[PBEsol] RuAgBi2O6 [No. 146], neutral Bi vacancy (site 2 of 2), 30-atom host supercell, chemical potentials taken from the elemental phases: energy of formation = 3.06 eV